Computed values

PBE+D3(BJ) run on W2MoReS8 in P-6m2 finished: volume = 17.3 Å³/atom
DFT (PBE) run on ordered In0.5Al0.5As0.5Sb0.5 in R3m finished: volume = 23.9 Å³/atom
DFT-LDA run on Zn4SiIBr3 in P-43m finished: calculated band gap = 0.00 eV
GFN1-xTB (tight binding) run on SnSi5C6 in C2 finished: calculated smallest direct gap = 1.971 eV
r2SCAN meta-GGA run on Sr3HfSnO7 in I4mm finished: calculated smallest direct gap = 4.184 eV
SCAN run on Ge2SeSO6 in Pm finished: volume = 15.9 Å³/atom
DFT (PBE) run on TiCoAl2 in Fm-3m finished: formation energy = -0.29 eV/atom
r2SCAN meta-GGA run on WPI, nanosheet, -3% equibiaxial in-plane strain (remark: doubtful) finished: work function = 2.88 eV